Computed values

PBEsol predicts that Sc-substituted wurtzite AlN (33.3% cation-site substitution) ((0001) film, 0% biaxial strain, one Al₃₂Sc₁₆N₄₈ SQS) (remark: the same calculation in r2SCAN+rVV10 missed its lab check) has a high-frequency dielectric constant perpendicular to the c axis of 5.40 and a high-frequency dielectric constant parallel to the c axis of 5.72.
LDA gives wurtzite AlN with 25% Mg and 25% Ti on the cation sublattice (relaxed lattice parameters and positions (zero stress), one Al₂₄Mg₁₂Ti₁₂N₄₈ SQS, no configurational averaging) (remark: the same calculation in r2SCAN+rVV10 missed its lab check) a high-frequency dielectric constant perpendicular to the c axis of 5.69 and a high-frequency dielectric constant parallel to the c axis of 6.09.
r2SCAN+rVV10 gives Sc-substituted wurtzite AlN (25% cation-site substitution) ((0001) film, -1% biaxial strain, one Al₃₆Sc₁₂N₄₈ SQS) (remark: this method missed its lab check) a high-frequency dielectric constant perpendicular to the c axis of 4.77 and a high-frequency dielectric constant parallel to the c axis of 4.99.
HSE06 predicts that wurtzite GaN with Li on 12.5% of the cation sites and P on 12.5% of the cation sites (stress-free, one quasi-random Ga36Li6P6N48 cell) (remark: the same calculation in r2SCAN+rVV10 missed its lab check) has a high-frequency dielectric constant perpendicular to the c axis of 4.94 and a high-frequency dielectric constant parallel to the c axis of 5.09.
PBEsol predicts that column-ordered wurtzite AlN with dopants occupying complete c-axis columns (Mg on 25% and Zr on 25% of all cation sites) (variable-cell relaxation to zero stress, Al₂₄Mg₁₂Zr₁₂N₄₈ supercell) (remark: the same calculation in r2SCAN+rVV10 missed its lab check) has a high-frequency dielectric constant perpendicular to the c axis of 5.61 and a high-frequency dielectric constant parallel to the c axis of 5.98.
r2SCAN predicts that wurtzite Al0.67Sc0.33N with Y on 8.33% of the cation sites ((0001) film at 0% biaxial strain, one quasi-random Al28Sc16Y4N48 cell) (remark: the same calculation in r2SCAN+rVV10 missed its lab check) has a high-frequency dielectric constant perpendicular to the c axis of 5.19 and a high-frequency dielectric constant parallel to the c axis of 5.38.
r2SCAN predicts that w-Al₀.₆₇Sc₀.₃₃N with 12.5% Hf and 4.17% compensating vacancies on the cation sublattice (relaxed lattice parameters and positions (zero stress), one Al₂₄Sc₁₆Hf₆N₄₈ SQS, no configurational averaging) (remark: the same calculation in r2SCAN+rVV10 missed its lab check) has a high-frequency dielectric constant perpendicular to the c axis of 5.33 and a high-frequency dielectric constant parallel to the c axis of 5.70.
HSE06 gives wurtzite ZnO with 8.33% Li and 8.33% Ga on the cation sublattice (relaxed lattice parameters and positions (zero stress), one Zn₄₀Li₄Ga₄O₄₈ SQS, no configurational averaging) (remark: the same calculation in r2SCAN+rVV10 missed its lab check) a high-frequency dielectric constant perpendicular to the c axis of 3.62 and a high-frequency dielectric constant parallel to the c axis of 3.67.
HSE06 gives wurtzite GaN with Be on 4.17% of the cation sites and O on 4.17% of the anion sites (stress-free, one quasi-random Ga46Be2N46O2 cell) (remark: the same calculation in r2SCAN+rVV10 missed its lab check) a high-frequency dielectric constant perpendicular to the c axis of 4.98 and a high-frequency dielectric constant parallel to the c axis of 5.11.
PBEsol predicts that wurtzite AlN with 8.33% Sr and 8.33% Si on the cation sublattice (relaxed lattice parameters and positions (zero stress), one Al₄₀Sr₄Si₄N₄₈ SQS, no configurational averaging) (remark: the same calculation in r2SCAN+rVV10 missed its lab check) has a high-frequency dielectric constant perpendicular to the c axis of 4.87 and a high-frequency dielectric constant parallel to the c axis of 5.05.
PBEsol predicts that wurtzite AlN with Nd on 25% of the cation sites (stress-free, one quasi-random Al36Nd12N48 cell) (remark: the same calculation in r2SCAN+rVV10 missed its lab check) has a high-frequency dielectric constant perpendicular to the c axis of 5.97 and a high-frequency dielectric constant parallel to the c axis of 6.00.
r2SCAN predicts that wurtzite AlN with Zn on 25% of the cation sites and Si on 25% of the cation sites (stress-free, one quasi-random Al24Zn12Si12N48 cell) (remark: the same calculation in r2SCAN+rVV10 missed its lab check) has a high-frequency dielectric constant perpendicular to the c axis of 4.59 and a high-frequency dielectric constant parallel to the c axis of 4.76.
r2SCAN+rVV10 gives wurtzite Al₀.₇₅Sc₀.₂₅N with 8.33% Mg and 8.33% Hf on the cation sublattice (relaxed lattice parameters and positions (zero stress), one Al₂₈Sc₁₂Hf₄Mg₄N₄₈ SQS, no configurational averaging) (remark: this method missed its lab check) a high-frequency dielectric constant perpendicular to the c axis of 5.04 and a high-frequency dielectric constant parallel to the c axis of 5.33.
PBEsol predicts that Y-substituted wurtzite Al₀.₇₅Sc₀.₂₅N (16.7% cation-site substitution) ((0001) film, -1% biaxial strain, one Al₂₈Sc₁₂Y₈N₄₈ SQS) (remark: the same calculation in r2SCAN+rVV10 missed its lab check) has a high-frequency dielectric constant perpendicular to the c axis of 5.71 and a high-frequency dielectric constant parallel to the c axis of 5.94.
PBEsol predicts that wurtzite AlN with 8.33% Mg and 8.33% Ti on the cation sublattice ((0001) film, +3% biaxial strain, one Al₄₀Mg₄Ti₄N₄₈ SQS) (remark: the same calculation in r2SCAN+rVV10 missed its lab check) has a high-frequency dielectric constant perpendicular to the c axis of 5.09 and a high-frequency dielectric constant parallel to the c axis of 5.49.
r2SCAN+rVV10 gives wurtzite AlN with 16.7% Ca and 8.33% Ta on the cation sublattice (relaxed lattice parameters and positions (zero stress), one Al₃₆Ca₈Ta₄N₄₈ SQS, no configurational averaging) (remark: this method missed its lab check) a high-frequency dielectric constant perpendicular to the c axis of 4.81 and a high-frequency dielectric constant parallel to the c axis of 4.98.